Crystal, Symmetry, Case, Functional, Remark, Result
Pb2SnSe3, P-3m1, "In substituting for Sn, 1 in 4", r²SCAN, doubtful: it includes the strain energy of another functional's geometry, ΔE_sub 0.0 eV
FeBC, P63mc, "(10-10) slab, 4.7 Å thick", DFT-LDA, -, electronic DOS in a window of about ±0.2 eV centered on the Fermi energy 0.589 states/eV per atom; spin polarisation in the vicinity of the Fermi level -36.75 %; largest atomic spin magnetic moment 2.333 Bohr magnetons
TiW3Al2C2, P3m1, -, GGA-PBEsol, -, average volume per atom 13 Å³/atom
ScGaO3, R3c, -, GGA-PBEsol, -, average volume per atom 11 Å³/atom
HfNiSi4, R-3m, -, GGA-PBEsol, -, electronic DOS in a window of about ±0.2 eV centered on the Fermi energy 0.325 states/eV per atom
Ga4YInAl4N10, Pm, -, r²SCAN, -, CBM effective mass 0.34 m₀
TaSnS2Se2, P3m1, "chlorine-on-selenium substitution (Cl(Se)) (next to 3 Ta), 25% Cl substitution", PBE+D3(BJ), -, lattice parameter a 3.565 Å; c-axis lattice parameter 11.91 Å; mean dopant-site bond length (CN = 3) 2.621 Å; ΔV_atom/V_atom -0.168 %
Co2GeSi, P21, "(100) slab, 9.0 Å thick", GGA-PBEsol, -, γ_surf 1.8 J m-2
Ga5AlP5N, Cm, -, PBEsol+D3, doubtful: it includes the strain energy of another functional's geometry, formation energy per atom -0.4 eV/atom
MgAl, R-3m, "(10-10) surface, 8.8 Å film", GGA-PBE, -, electron work function 3.8 eV
Ir3CuCo2Al6, P-3m1, "(10-10) slab, 3.6 Å thick", MACE-MPA-0 (machine-learned potential), -, γ_surf 2.1 J m-2
NbW3Se8, Pmm2, -, DFT-LDA, -, calculated band-gap energy 0.0 eV